At the optB88-vdW level, neutral V_Ti in MoTiSe4 (P-6m2) (24-atom supercell) (remark: doubtful) shows a DOS within ~0.4 eV of EF of 0.278 states/eV per atom. At the DFT-PBE level, neutral O_i in TiCs4GeCl12 (R-3m) (vs. pure elements, 36 atoms/cell) shows a ΔEf of 0.35 eV. At the DFT-PBE level, the cobalt digermanide (10-10) surface (P-3m1) (10.5 Å thick film) shows a mean nearest-neighbor separation of 2.349 Å, a film thickness (nucleus to nucleus) of 9.156 Å and a min. internuclear distance of 2.323 Å. According to DFT (LDA), Tl_Hg in HgMgSeTe (R3m) (doped with 25% thallium) has a computed HOMO-LUMO gap of 0.000 eV. According to PET-OMAD-S+D3(BJ) (machine-learned potential), Bi_Sn (site 2 of 2) in tin dioxide (Cmmm) (+1% (110) epitaxial strain, dopant fraction 1/8) has a substitutional energy of 2.71 eV. At the DFT-PBEsol level, the GaRhLi2 (110) surface (F-43m) (6.3 Å thick film) shows a mean nearest-neighbor separation of 2.486 Å, a film thickness (nucleus to nucleus) of 5.261 Å and a min. internuclear distance of 2.404 Å. At the DFT-PBEsol level, NaLi3Nb4O12 (C2) shows a volume of 12.1 A^3/atom. According to AM05, BiInAg (Imm2) has a DOS within ~0.2 eV of EF of 0.427 states/eV per atom and a Fermi-surface average of vF of 9.467 10⁵ m/s.